[r2SCAN meta-GGA] m-ZrO2, Ga-vacancy pair (Ga(Zr)–V(O)), charge +1, on the O site with 3 Zr at 2.05 to 2.16 Å, atom: Zr with 6 O at 2.04 to 2.24 Å, 2.2 Å from the defect: ground-state Bader charge of Zr = 2.62 e, defect-induced change in the Bader charge on zirconium = -0.05 e